Simulation summary

DD-r2SCANH with spin-orbit coupling run on wurtz-stannite Cu2MgSiSe4 finished: excess of the least direct gap over the band gap by DD-r2SCANH = 0.00 eV
DD-r2SCANH with spin-orbit coupling run on ZnBeTe2 [P-4m2] finished: excess of the least direct gap over the band gap by DD-r2SCANH = 0.32 eV
DD-r2SCANH with spin-orbit coupling run on CuZn2AlSe4 [I-42m] finished: excess of the least direct gap over the band gap by DD-r2SCANH = 0.00 eV
DD-r2SCANH with spin-orbit coupling run on Sb4O5Cl2 [No. 14] finished: excess of the least direct gap over the band gap by DD-r2SCANH = 0.49 eV
DD-r2SCANH with spin-orbit coupling run on Hf3GeO8 [No. 121] finished: excess of the least direct gap over the band gap by DD-r2SCANH = 0.15 eV
DD-r2SCANH with spin-orbit coupling run on BaMg2(AsO4)2 [No. 148] finished: excess of the least direct gap over the band gap by DD-r2SCANH = 0.00 eV
DD-r2SCANH with spin-orbit coupling run on CuTaO3 [No. 12] finished: excess of the least direct gap over the band gap by DD-r2SCANH = 0.04 eV
DD-r2SCANH with spin-orbit coupling run on InGeTe3 [P-31m] finished: excess of the least direct gap over the band gap by DD-r2SCANH = 0.22 eV
DD-r2SCANH run on kilchoanite (Ca3Si2O7) finished: excess of the least direct gap over the band gap by DD-r2SCANH = 0.05 eV
DD-r2SCANH with spin-orbit coupling run on YBiO3 [No. 161] finished: excess of the least direct gap over the band gap by DD-r2SCANH = 0.14 eV
DD-r2SCANH with spin-orbit coupling run on YNb3O9 [No. 11] finished: excess of the least direct gap over the band gap by DD-r2SCANH = 0.06 eV
DD-r2SCANH run on K2NdAs5O15 [Cc] (remark: 4f levels left out) finished: excess of the least direct gap over the band gap by DD-r2SCANH = 0.00 eV
DD-r2SCANH with spin-orbit coupling run on CsAsTe2 [No. 14] finished: excess of the least direct gap over the band gap by DD-r2SCANH = 0.16 eV
DD-r2SCANH with spin-orbit coupling run on Cs2S3 [No. 36] finished: excess of the least direct gap over the band gap by DD-r2SCANH = 0.06 eV
DD-r2SCANH with spin-orbit coupling run on ZnScGaO4 [No. 160] finished: excess of the least direct gap over the band gap by DD-r2SCANH = 0.00 eV
DD-r2SCANH with spin-orbit coupling run on ZnSe2 [No. 113] finished: excess of the least direct gap over the band gap by DD-r2SCANH = 0.44 eV